First-principles data

Q: What does r2SCAN+rVV10 give for the ligand transfer F* + TiCl4 → Cl* + TiFCl3, which hands Cl to a top Hf atom (originally bonded to 6 F) on HfF$_{4}$ in the amorphous phase (1.39 nm² cell) (remark: not checked against measurements; one site of one small amorphous model)?
A: The adsorption energy E$_{ads}$ prior to reaction, with negative values for exothermic adsorption is -0.92 eV, the ΔE (separated reactants → separated products) is -0.03 eV, the energy of the adsorbed product state with respect to the separated reactants is -0.82 eV and the energy to desorb the gaseous product is 0.79 eV.

Task: estimate the rev-vdW-DF2//r2SCAN+rVV10 result for the etch step ClF3(g) → ClF (near the surface, with no covalent bond to it) + F (on 1 As) + F (on 1 In) (ClF3 breaking its Cl-F bond) on uncovered In$_{0.5}$Ga$_{0.5}$As (110) crystal face (1.46 nm² cell) (remark: not checked against measurements; a lower product lies off this path; the alloy is an ordered stand-in).
Answer: reaction energy from separated reactants to product -4.04 eV

Task: estimate the DFT (r2SCAN) result for an In atom (bonded to 5 O; 2.69 Å from the defect) at interstitial H (charge -1; as H on metal; nearest metals In at 1.8 Å, In at 2.7 Å, Zn at 2.8 Å, Zn at 2.9 Å and Zn at 3.5 Å) in amorphous In-Ga-Zn oxide (In:Ga:Zn = 2:1:1) (remark: not checked against measurements; a learned potential made the glass; usually not the lowest form at this charge; without the cell's charged background, about 0.2 eV higher per unit of positive charge; with the core hole its sign may differ).
Answer: ΔE$_{B}$(In 1s, initial state) with respect to the pristine-film In average 0.16 eV and ΔE$_{B}$(In 1s, initial state) with respect to the same site in the defect-free cell 0.16 eV

Task: estimate the harmonic transition-state theory on RPBE//rev-vdW-DF2 result for SiH$_{3}$Cl* → SiH$_{2}$Cl* + H* on Co/Si-terminated CoSi(100) with 4.3 preadsorbed PF$_{3}$ per nm² (1.17 nm² cell) (remark: it may split as it lands).
Answer: log10 of the forward rate constant in s⁻¹ at 200 °C 10.9, log10 of the forward rate constant in s⁻¹ at 300 °C 11.2 and log10 of the forward rate constant in s⁻¹ at 400 °C 11.5

Task: estimate the DFT (PBEsol) result for a Li dopant on a C site (Li$_{\mathrm{C}}$) in 4H-carborundum [P6$_{3}$mc, hexagonal] (4H polytype, quasi-cubic (k) C site, charge +1, Li relaxed off the site, like an interstitial beside a vacancy) (remark: from a small supercell, whose images affect the defect strongly; sensitive to a small gap between the defect's levels).
Answer: stretching constant k(Li–C) for the nearest C among atoms neighboring Li or its starting site 5.2 eV/Å², Li–C stretching force constant for the 2nd to 3rd nearest C atoms among the neighbors of Li and of its initial site 4.4 eV/Å², k$_{stretch}$(Li–Si) for the 2 nearest Si neighbouring Li or its starting site 5.6 eV/Å², radial force constant for the 3rd to 4th shortest Li–Si contacts (counting Si atoms neighbouring Li or its unrelaxed site) 3.9 eV/Å², longitudinal spring constant between lithium and its 5th nearest silicon atom among the neighbors of its relaxed and initial positions 3.4 eV/Å² and longitudinal spring constant between lithium and its 6th nearest silicon atom among the neighbors of its relaxed and initial positions 3.8 eV/Å²

Q: What does rev-vdW-DF2 give for RhCl on the Si-terminated RhSi(011) surface (MnP type, axes b < a < c) with a precoverage of 7.6 Cl per nm² (1.58 nm² cell) (remark: this method missed its lab check on clean surfaces; the surface itself rearranges; the layer rearranges into a higher form than its reference, and a lower one may exist; an adsorbed state may be short-lived)?
A: The change in adsorbate binding energy from the clean surface (positive = weakened, negative = strengthened) is 0.92 eV.

Q: What does r2SCAN on HSE06 geometries give for Nb on Sn's site next to a vacancy of Sn in rutile SnO2 [P42/mnm] (charge -2, spin 1/2, about C1 symmetry, nucleus: Nb with 6 O at 1.80 to 2.17 Å, part of the defect, 5.02 Å from the atom with the most spin) (remark: transition-metal guests' couplings missed their lab check; in a test radical the isotropic part was over 25% off the all-electron value)?
A: The ⁹³Nb Fermi contact hyperfine coupling a$_{iso}$ is -0.07 MHz and the anisotropic hyperfine constant b of ⁹³Nb (A∥ = a + 2b) is 0.15 MHz.

Q: What does hybrid DFT (HSE06) give for an oxygen divacancy (V$_{\mathrm{O}}$–V$_{\mathrm{O}}$) in theta-aluminium oxide (charge -1, spin 1/2, on the O site with 3 Al at a mean 1.83 Å and the O site with 3 Al at a mean 1.79 Å, about C1 symmetry, nucleus: O with 3 Al at 1.79 to 1.87 Å, 4.2 Å from the atom with the most spin)?
A: The isotropic hyperfine parameter a for ¹⁷O is -38.5 MHz, the axial component of the ¹⁷O hyperfine tensor, (A∥ − A$_{iso}$)/2 is -2.90 MHz, the ¹⁷O NQCC is 2.53 MHz, the η is 0.04, the integrated spin magnetization in the atom's Voronoi volume is 0.023 electrons and the spin-up minus spin-down s occupation in the atom's PAW sphere is 0.004 electrons.

Q: What does hybrid DFT (HSE06) give for a complex of an Ag dopant on a Zn site and a Zn monovacancy (Ag$_{\mathrm{Zn}}$–V$_{\mathrm{Zn}}$) in wurtzite zinc(II) oxide (charge -2, spin 1/2, about Cs symmetry, nucleus: Ag with 4 O at 1.97 to 2.39 Å, part of the defect and with the most spin)?
A: The integrated spin magnetization in the atom's Voronoi volume is 0.454 electrons, the spin-up minus spin-down s occupation in the atom's PAW sphere is 0.019 electrons, the spin-up minus spin-down p occupation in the atom's PAW sphere is 0.001 electrons and the d-projected spin magnetization within the atom's PAW sphere is 0.392 electrons.

Task: estimate the DD-r2SCAN result for a complex of a Si monovacancy and an interstitial H atom (V$_{\mathrm{Si}}$–H$_{\mathrm{i}}$) in β-trisilicon tetranitride (net spin 1 μB at charge 0 and 0 μB at charge -1) (remark: such values missed their lab check).
Answer: E(q = 0, R$_{eq}$ of q = -1) − E(q = 0, R$_{eq}$ of q = 0) 0.90 eV, Huang–Rhys factor for lattice relaxation after the charge-state change -1 → 0, evaluated in charge state 0 11, effective vibrational energy ħΩ of the charge 0 state along the 0/-1 configuration coordinate 73 meV, E(q = -1, R$_{eq}$ of q = 0) − E(q = -1, R$_{eq}$ of q = -1) 0.97 eV, Huang–Rhys factor for lattice relaxation after the charge-state change 0 → -1, evaluated in charge state -1 11 and effective vibrational energy ħΩ of the charge -1 state along the 0/-1 configuration coordinate 80 meV

Task: estimate the RPBE//r2SCAN+rVV10 result for the reaction Si2Cl6 → SiCl3* + SiCl3* (dissociative adsorption; SiCl3 = trichlorosilyl) on bare monoclinic HfO2(-111) (1.31 nm² cell) (remark: not checked against measurements).
Answer: reaction energy relative to the separated reactants 2.18 eV and ΔE$_{rxn}$ relative to the separated reactants, best site found -0.61 eV

Q: What does HSE06 ΔSCF on r2SCAN+rVV10 geometries give for a surface O atom (bonded to 5 Mg, and to Si of the adsorbate; 0.2 Å above the adsorbate-free surface's top heavy atom) beside intact adsorbed SiH2(NHtBu)2 on MgO(100) (clean surface) (coverage 0.71 per nm²) (remark: its lab check passed, but had no case like this)?
A: The O 1s BE (vs. E$_{vac}$ of the adsorbate-free surface, one-point calibration to experiment) is 535.08 eV and the O 1s binding energy shift relative to the substrate peak is 1.38 eV.

Q: What does harmonic transition-state theory on RPBE//rev-vdW-DF2 give for the reaction Nb(CH3)3Cl2* → Nb(CH2)(CH3)2Cl2* + H* on Si-terminated NbSi2(10-12) precovered with 6.5 CH3 per nm² (1.53 nm² cell) (remark: the barrier may be far too high, as the path may not begin at the reactant's lowest pose; the saddle has no imaginary mode on a rigid slab; the surface itself rearranges; the layer rearranges into a higher form than its reference, and a lower one may exist; may include a further rebuilding of the surface; may be too fast, as any rise to the separated fragments isn't counted)?
A: The log10 of the reactive sticking coefficient at 300 °C, neglecting site blocking by the layer is -40.0.

Task: estimate the HISS result for In on Hf's site near the interface of amorphous HfO2 on amorphous In3GaZn2O8 (5.6 Å into the amorphous HfO2 from interface 2, at a site bonded to 6 O, Fermi level at the VBM of amorphous In3GaZn2O8, against tetragonal In and hcp Hf) (remark: one site in one model; a hybrid's energy for a metal is a doubtful reference; not checked against measurements).
Answer: defect formation energy in charge state +1 6.02 eV, defect formation energy in charge state 0 7.90 eV and defect formation energy in charge state -1 9.53 eV

Q: What does DFT (PBEsol) give for W diffusion along the coincidence interface of Ru(0001) with Al-terminated α-Al2O3(0001) (matched at 3:1 surface cells, rotated by 30°, Al2O3 strained by -1.6% and -1.6%) (remark: the same calculation in r2SCAN missed its lab check; an idealized interface; the cell's two interfaces act on each other across the thin layer)?
A: The relative stability of substitutional W (energy above the lowest-energy W state there) is 0.00 eV.

Task: estimate the PBEsol ΔSCF on r2SCAN+rVV10 geometries result for a Cl atom (in Cl4Mo; bonded to Mo, and to 2 Ni of the surface; one of 2 alike) of the adsorbed product of the step MoCl5 → MoCl4* + Cl* on bare Ni(111) slab (coverage 1.20 per nm²) (remark: its lab check passed, but had no case like this; the product may have lower forms).
Answer: BE(Cl 2p3/2) relative to the Fermi edge with single-line experimental calibration 198.59 eV

Q: What does DFT (PBEsol) give for a Sc dopant on an In site (Sc$_{\mathrm{In}}$) in bixbyite indium sesquioxide [Ia-3, cubic] (C2-symmetric In site, charge +2)?
A: The on-site IFC of Sc (softest axis) is 13.5 eV/Å², the on-site force constant of Sc along the intermediate principal axis is 17.9 eV/Å² and the on-site force constant of Sc along the stiffest direction is 22.5 eV/Å².

Q: What does DFT (r2SCAN) give for an O atom (bonded to 1 In and 2 Ga; 3.79 Å from the defect) at an O vacancy (charge 0; the missing O was bonded to 1 In and 2 Ga; nearest metals In at 1.4 Å, Ga at 1.5 Å, Ga at 2.5 Å, In at 3.4 Å and Ga at 3.6 Å) in amorphous indium-gallium oxide (1:5 In:Ga) (remark: such values missed their lab check; a learned potential made the glass)?
A: The electric quadrupole coupling constant C_Q of the O-17 nucleus is 4.95 MHz and the quadrupole asymmetry parameter η is 0.55.

Q: What does HSE06 ΔSCF on r2SCAN geometries give for a complex of a substitutional S atom and an interstitial F atom (S$_{\mathrm{Ge}}$–F$_{\mathrm{i}}$) in diamond-cubic germanium (at the measured lattice, charge -1, atom: F with 2 Ge at 1.85 to 2.39 Å, part of the defect) (remark: such values missed their lab check, which had only other elements; one k-point can split like atoms by about 0.3 eV)?
A: The ΔE$_{B}$(F 1s) relative to F_i (q = -1) is 1.53 eV.

Q: What does hybrid DFT (HSE06) give for a complex of an O dopant on a Se site and an O dopant on a Se site (O$_{\mathrm{Se}}$–O$_{\mathrm{Se}}$) in 2H-tungsten(IV) selenide [P6$_{3}$/mmc, hexagonal] (2H polytype, at the measured lattice, charge 0, D3h symmetry)?
A: The mean O–W bond length over 3 bonds for the other of the two O atoms in the defect is 2.057 Å and the average O–W bond length over 3 bonds to one of the two O atoms in the defect is 2.057 Å.

Task: estimate the DFT (r2SCAN) result for a Ga atom (neighbours O at 1.84, 1.84 and 1.91 Å; H at 1.61 Å; nearest metal Ga at 3.20 Å; 1.61 Å from the defect) at an O vacancy holding one H (charge 0; as H on metal; the missing O was bonded to 1 In and 2 Ga; nearest metals Ga at 1.8 Å, In at 2.1 Å, Ga at 2.8 Å, In at 3.5 Å and Ga at 3.7 Å) in amorphous indium-gallium oxide (1:1 In:Ga) (remark: a learned potential made the glass; it may ionize in a larger cell; this form is never the stable one in HSE06).
Answer: s-like net spin within the atom's PAW radius 0.002 electrons, on-site p spin magnetisation within the PAW radius 0.007 electrons and d spin density integrated over the atom's PAW sphere 0.000 electrons

Q: What does harmonic transition-state theory on optB88-vdW//rev-vdW-DF2 give for the decomposition of CH$_{3}$CH$_{2}$I* into CH$_{2}$CH$_{2}$I* and H* over Ru(0001) with MeCp preadsorbed at 1.9 × 10¹⁴ cm⁻² (1.59 nm² cell) (remark: the same calculation in rev-vdW-DF2 missed its lab check on clean surfaces' barriers; any barrier to entering the layer is left out; the saddle is mainly another motion than the bond's breaking; further bonds break past the saddle)?
A: The log10 of the reactive sticking coefficient at 300 °C, neglecting site blocking by the layer is 0.0.

Q: What does DFT (r2SCAN) give for an interstitial O2 molecule in amorphous In-Zn oxide (In:Zn = 1:1) (Fermi level at the conduction band minimum, against O2 gas) (remark: a learned potential made the glass; not checked against measurements, and a related check on crystals missed; without dispersion)?
A: The site-to-site standard deviation of the formation energy E$_{f}$ in the 0 charge state (sites beside voids) is 0.29 eV.

Q: What does harmonic transition-state theory on optB88-vdW//rev-vdW-DF2 give for the reaction Rh(C2H4)2(Cp)* → Rh(cyclo[CCHCHCHCH])(C2H4)2* + H* on Rh(211) precovered with 7.9 NH per nm² (1.78 nm² cell) (remark: the same calculation in rev-vdW-DF2 missed its lab check on clean surfaces' barriers; may be too fast, as any rise to the separated fragments isn't counted)?
A: The log10 of the forward rate constant in s⁻¹ at 200 °C is 2.4, the log10 of the forward rate constant in s⁻¹ at 300 °C is 4.1, the log10 of the forward rate constant in s⁻¹ at 400 °C is 5.3 and the log10 of the reactive sticking coefficient at 300 °C, neglecting site blocking by the layer is -5.0.

Q: What does HSE06 on r2SCAN geometries give for an In atom (bonded to 4 O; 3.42 Å from the defect) at interstitial H (charge -1; as H on metal; nearest metals Zn at 1.7 Å, Zn at 1.8 Å, In at 3.0 Å, Ga at 3.0 Å and In at 3.2 Å) in amorphous oxide with a metal composition of In:Ga:Zn = 2:1:2 (remark: such values missed their lab check, which had only other elements; a learned potential made the glass; usually not the lowest form at this charge)?
A: The C_Q(¹¹⁵In) is -317 MHz.

Task: estimate the detailed balance with unit sticking on r2SCAN+rVV10//rev-vdW-DF2 result for CH$_{3}$CHCH$_{2}$ adsorbed on the Si/Ti-terminated Ti$_{5}$Si$_{3}$(0001) surface (remark: the same calculation in rev-vdW-DF2 missed its lab check on binding energies; run without spin, with rev-vdW-DF2's change with spin added; the program warned about an electronic state).
Answer: common logarithm of the desorption rate coefficient k$_{des}$ in s⁻¹ at 200 °C -3.6, common logarithm of the desorption rate coefficient k$_{des}$ in s⁻¹ at 300 °C 0.1 and common logarithm of the desorption rate coefficient k$_{des}$ in s⁻¹ at 400 °C 2.6

Q: What does r2SCAN+rVV10 give for the reaction Zn-O + HF → Zn-F + H-O of one molecule with one Zn-O bond in amorphous Zn2SiO4 (at one 2.05 Å bond picked as typical, with the attacked Zn bonded to 4 O, and the leaving O to 1 Si and 2 Zn at angles of 104° and 116° to the bond) (remark: this method missed its lab check on reaction energies; a learned potential made the glass; other bonds change too; the search is unsure in glasses with a metal)?
A: The Gibbs free energy of reaction at 25 °C with each gas at 1 bar is 1.16 eV, the Gibbs free energy of reaction at 400 °C with each gas at 1 bar is 1.75 eV and the Gibbs free energy of reaction at 900 °C with each gas at 1 bar is 2.53 eV.

Q: What does r2SCAN-D4//ωB97X-D3(BJ) give for the reactant complex of the gas-phase protolysis ScCp2Cl + CH3CH2OH → Sc(CH3CH2O)Cp2 + HCl (singlet) (remark: not checked against measurements)?
A: The enthalpy relative to the separated reactants at 298 K is -81.8 kJ/mol.

Q: What does DFT (r2SCAN) give for near-interface La_Si in the Si$_{4}$O$_{5}$N$_{2}$/Si(001) system (1.5 Å into the amorphous Si4O5N2 from interface 2, at a site bonded to 1 N + 3 O) (remark: one site in one model; one charge is only metastable; the same calculation in HSE06 missed its lab check)?
A: The thermodynamic transition level ε(+1/0) relative to the Si valence band maximum is -0.42 eV.

Q: What does DD-PBE0 on HSE06 geometries give for a complex of a Ge dopant on a La site and a native O interstitial (Ge$_{\mathrm{La}}$–O$_{\mathrm{i}}$) in A-type lanthanum(III) oxide (charge +2, spin 1/2, about C1 symmetry, nucleus: La with 8 O at 2.31 to 3.20 Å, 2.58 Å from the atom with the most spin)?
A: The integrated spin magnetization in the atom's Voronoi volume is -0.002 electrons.

Q: What does r2SCAN with a full core hole give for an O atom (of a hydroxyl; neighbours In at 2.15 Å (which has 6 O), In at 2.19 Å (6 O), In at 2.48 Å (6 O); H at 0.964 Å; 0.96 Å from the defect) at interstitial H (charge +1; as a hydroxyl; nearest metals In at 2.6 Å, Zn at 2.7 Å, In at 2.8 Å, Ga at 3.0 Å and In at 3.1 Å) in amorphous InGaZnO4 of low density (5.53 g/cm³) (1 eV broadening, energy scale calibrated to ZnO's measured peak) (remark: such values missed their lab check; a learned potential made the glass)?
A: The O K-edge absorption onset at a cross section of 0.25 Mb is 532.93 eV, the spectral centroid E$_{c}$ of the oxygen K-edge absorption in the range 528 to 548 eV is 539.40 eV, the O K-edge XANES peak energy (peak 1 of 2) is 534.9 eV and the O K-edge photoabsorption peak location (no. 2 of 2) is 541.4 eV.

Q: What does DFT (PBEsol) give for the band of the bend of NH bonded to Mo and N (mixed with the rock of NH2 bonded to N; the higher in wavenumber of 2 such; one mode per cell) at the reacting site after the step O-MoCl4* + N2H4 → O-MoCl3(NHNH2)* + HCl (earlier: MoCl5 binds at O-H and loses Cl as HCl) on alpha-cristobalite SiO$_{2}$ (101) surface carrying 4.9 × 10¹⁴ single silanols/cm² (1.6 nm² cell) (remark: not checked against measurements; the product may have lower forms)?
A: The absolute IR intensity A per cell (E-field perpendicular to the surface) is 0.0 km/mol.